First-principles data

* a shorted capacitor of monoclinic (P21/c) ZrO2 (001) between O-ended RuO2(100) electrodes, 8 cation planes thick, clamped to the polar phase's lattice, twofold axis a along the polar phase's long axis, rutile RuO2 strained to fit the film, abrupt single-domain model: LDA on r2SCAN+rVV10 geometries (remark: not checked against measurements; an electrode reconstructed) magnitude of the film's internal electric field along the surface normal 0.0 MV/cm
* (001)-oriented polar orthorhombic Hf₀.₅Zr₀.₅O₂ (space group Pca2_1) between short-circuited tantalum-terminated TaN(111) electrodes, 8 cation planes thick, ordered alloy, rock-salt TaN strained to fit the film, abrupt single-domain model, polarization counted from cubic fluorite, with 1 O added for each outermost cation at its top interface, polarized toward the top interface: TASK on r2SCAN+rVV10 geometries (remark: not checked against measurements; an electrode reconstructed) out-of-plane electric field Ez inside the film (negative if antiparallel to P) -2.7 MV/cm
* a shorted capacitor of polar (Pca21) Hf0.5Zr0.5O2 (001) between Mo(110) electrodes, 8 cation planes thick, ordered alloy, bcc Mo strained to fit the film, abrupt single-domain model, polarization counted from cubic fluorite, with Ta in place of all the outermost cations and 1/2 O added for each outermost cation at its top interface, polarized away from the top interface: LDA on r2SCAN+rVV10 geometries (remark: not checked against measurements) out-of-plane electric field Ez inside the film (negative if antiparallel to P) -3.5 MV/cm
* a shorted capacitor of wurtzite AlN (0001) on Pt(111) and under Ti-ended TiN(111), 8 cation planes thick, fcc Pt and rock-salt TiN strained to fit the film, abrupt single-domain model, polarized away from the top interface: r2SCAN+rVV10 (remark: not checked against measurements) out-of-plane electric field Ez inside the film (negative if antiparallel to P) 7.8 MV/cm
* short-circuited IrO₂(110)/P4mm-PbTiO₃(001)/IrO₂(110) heterostructure with O-terminated IrO₂ at both interfaces, 11 cation planes thick, ending in TiO2, rutile IrO2 strained to fit the film, abrupt single-domain model: TASK on r2SCAN+rVV10 geometries (remark: not checked against measurements; an electrode reconstructed; a band edge is near the Fermi level in r2SCAN+rVV10, so carriers may spill into the film) out-of-plane electric field Ez inside the film (negative if antiparallel to P) -2.6 MV/cm
* (001)-oriented polar orthorhombic HfO₂ (space group Pca2_1) between short-circuited titanium-terminated TiN(111) electrodes, 8 cation planes thick, rock-salt TiN strained to fit the film, abrupt single-domain model, polarization counted from cubic fluorite, with 1/2 F added for each outermost cation at its top interface, polarized away from the top interface: PBEsol on r2SCAN+rVV10 geometries (remark: not checked against measurements) out-of-plane electric field Ez inside the film (negative if antiparallel to P) -0.2 MV/cm
* short-circuited Mo(110)/wurtzite Al₀.₆₇Sc₀.₃₃N(0001)/Mo(110) capacitor, 8 cation planes thick, ordered alloy with zigzag chains of the rarer cation, bcc Mo strained to fit the film, single domain, with Mg in place of all the outermost cations at its top interface, polarized away from the top interface: PBEsol on r2SCAN+rVV10 geometries (remark: not checked against measurements) out-of-plane electric field Ez inside the film (negative if antiparallel to P) -1.6 MV/cm
* a shorted capacitor of polar (Pca21) HfO2 (001) between Pd(111) electrodes, 8 cation planes thick, fcc Pd strained to fit the film, abrupt single-domain model, polarization counted from cubic fluorite: PBEsol in Quantum ESPRESSO on r2SCAN+rVV10 geometries (remark: not checked against measurements; the electrode is strained by up to 5.3%; an electrode reconstructed) out-of-plane electric field Ez inside the film (negative if antiparallel to P) 4.1 MV/cm